Calculated properties

thermal ALD of W on W(110) from W((CH3)3CN)2(N(CH3)2)2, then (CH3)3CNH2 (doses: 10 Pa for 2 s then 100 Pa for 10 s, with 5 s purges) was studied in a mean-field microkinetic model on rev-vdW-DF2 (worse than guessing on published processes) (remark: this model missed its lab check; the model has no sink for the precursor's carbon, so any that stays limits growth; no growth of W, with solid C favoured; that may be false, as this functional puts deposition too far uphill), where its net per-cycle W growth at 100 °C equals 0.00 atoms/nm².